DFT results

According to SevenNet-l3i5 (machine-learned potential), a neutral N vacancy (site 5 of 8) in SiGe5N8 (Pm) (28-atom cell, from the pure elements) has a ΔE$_f$ of 1.9 eV.

According to PBE, a neutral In vacancy (next to 1 C and 3 O) in In2CO (R3m) (28-atom cell, from the pure elements) has a ΔE$_f$ of 1.5 eV.

According to PBE, a neutral Sb-on-Te antisite (site 1 of 5) in Bi2Sb2STe5 (P1) (30-atom cell, from the pure elements) (remark: doubtful: it includes the strain energy of another functional's geometry) has a ΔE$_f$ of 0.5 eV.

At the r²SCAN+D3(BJ)-ATM level, the neutral Cu interstitial in Ga$_2$TeSe (No. 186) (72-atom cell, from the pure elements) (remark: doubtful: it includes the strain energy of another functional's geometry) shows a ΔE$_f$ of 1.6 eV.

According to SevenNet-0 (machine-learned potential), a neutral Te antisite on the Ni site in 1T-NiTe$_2$ (27-atom cell, Ni-rich) has a ΔE$_f$ of 1.9 eV.

At the SCAN level, a neutral missing Te atom (next to 2 Bi) in BiSb$_3$Te$_6$ (No. 8) (30-atom cell, from the pure elements) (remark: doubtful: it includes the strain energy of another functional's geometry) shows a ΔE$_f$ of 1.0 eV.

At the BLYP+D3(BJ) level, a neutral missing Sn atom (site 3 of 3) in Sn$_3$S$_2$Se$_4$ (No. 156) (36-atom cell, from the pure elements) (remark: doubtful: it includes the strain energy of another functional's geometry) shows a ΔE$_f$ of 3.1 eV.

At the PBE level, a neutral Zn vacancy (site 1 of 3) in CdZn3O4 (P3m1) (32-atom cell, from the pure elements) shows a ΔE$_f$ of 5.1 eV.

According to PBEsol, neutral interstitial Zr in ZrHf$_3$O$_8$ (No. 115) (48-atom cell, from the pure elements) has a ΔE$_f$ of 3.1 eV.

According to PBEsol, a neutral missing O atom (next to 1 W) in MoWO$_6$ (No. 99) (32-atom cell, from the pure elements) has a ΔE$_f$ of 3.3 eV.

According to PBEsol, a neutral missing Hf atom in Hf$_2$ScC$_3$ (No. 164) (24-atom cell, from the pure elements) has a ΔE$_f$ of 10.1 eV.

At the PBEsol level, neutral interstitial sulfur in Zn3SSeTe (#156) (36-atom cell, from the pure elements) shows a ΔE$_f$ of 1.2 eV.

At the LDA level, a neutral N vacancy (site 1 of 4) in Al3N2P (P3m1) (36-atom cell, from the pure elements) (remark: doubtful: it includes the strain energy of another functional's geometry) shows a ΔE$_f$ of 6.3 eV.

According to r²SCAN+D3(BJ), a neutral missing Se atom in Mo$_2$S$_2$SeTe (No. 156) (24-atom cell, from the pure elements) has a ΔE$_f$ of 3.2 eV.

At the PBE level, a neutral Si vacancy (site 1 of 4) in Hf2ZrTiSi4 (Pm) (32-atom cell, from the pure elements) (remark: doubtful: it includes the strain energy of another functional's geometry) shows a ΔE$_f$ of 2.6 eV.

According to SevenNet-0 (machine-learned potential), a neutral Sb antisite on the As site (next to 3 Al and 1 In) in AlIn$_4$As$_2$Sb$_3$ (No. 8) (30-atom cell, from the pure elements) has a ΔE$_f$ of 0.2 eV.

According to PBEsol, neutral interstitial N in B$_2$NP (No. 8) (36-atom cell, from the pure elements) has a ΔE$_f$ of 2.4 eV.

At the PBE level, a neutral missing O atom (next to 2 Zr) in ZrHfO$_4$ (No. 115) (24-atom cell, from the pure elements) shows a ΔE$_f$ of 5.9 eV.

According to PBE+D3(BJ), a neutral Se vacancy (site 3 of 4) in WMo3Se8 (Pmm2) (24-atom cell, from the pure elements) has a ΔE$_f$ of 3.2 eV.

According to PBEsol, a neutral As-on-P antisite in CuPt-ordered Ga2PAs (R3m) (28-atom cell, from the pure elements) has a ΔE$_f$ of 0.1 eV.

According to PBEsol, a neutral missing Al atom (site 2 of 5) in Al$_{10}$MnTa (No. 149) (36-atom cell, from the pure elements) has a ΔE$_f$ of 1.5 eV.

At the MACE-MPA-0 (machine-learned potential) level, a neutral Al antisite on the As site (next to 1 Al and 3 In) in AlInAs$_2$ (No. 46) (32-atom cell, from the pure elements) shows a ΔE$_f$ of 1.9 eV.

At the PET-OMat-S+D3(BJ) (machine-learned potential) level, the neutral Cu interstitial in PtZrSi (No. 216) (24-atom cell, from the pure elements) shows a ΔE$_f$ of 1.1 eV.

According to PBEsol, a neutral missing Ti atom in PtTi$_2$Ba$_4$O$_{10}$ (No. 64) (34-atom cell, from the pure elements) has a ΔE$_f$ of 12.8 eV.

According to PBE, a neutral missing Pt atom in Al$_3$CuPt (No. 156) (30-atom cell, from the pure elements) has a ΔE$_f$ of 3.0 eV.

At the PBE+D3(BJ) level, a neutral Zn antisite on the Te site (site 1 of 3) in Zn$_5$MgS$_3$Te$_3$ (No. 6) (24-atom cell, from the pure elements) (remark: doubtful: it includes the strain energy of another functional's geometry) shows a ΔE$_f$ of 4.0 eV.

At the PBE+D3(BJ) level, a neutral Sb interstitial in Sb2Se2Te (R3m) (35-atom cell, from the pure elements) shows a ΔE$_f$ of 2.6 eV.

According to PET-MAD-S 1.6+D3(BJ) (machine-learned potential), a neutral H interstitial in SiGe7 (Cmm2) (under -1% of biaxial strain in the (110) plane, 32-atom cell, Si-rich) has a ΔE$_f$ of 1.3 eV.

At the PET-OMat-S+D3(BJ) (machine-learned potential) level, a neutral Bi vacancy (site 2 of 5) in Bi5SbTe6 (P3m1) (36-atom cell, from the pure elements) shows a ΔE$_f$ of 1.3 eV.

According to PET-OMat-S+D3(BJ) (machine-learned potential), a neutral Zr antisite on the Se site (site 2 of 3) in ZrHfSSe$_3$ (No. 156) (24-atom cell, from the pure elements) has a ΔE$_f$ of 2.7 eV.

According to r²SCAN+D3(BJ), a neutral Se interstitial in trigonal Se (P3121) (27-atom cell, from the pure elements) has a ΔE$_f$ of 1.3 eV.

At the PET-OMat-S (machine-learned potential) level, a neutral Se vacancy (site 2 of 3) in W2Mo2Se3Te5 (P3m1) (36-atom cell, from the pure elements) (remark: doubtful: it includes the strain energy of another functional's geometry) shows a ΔE$_f$ of 3.4 eV.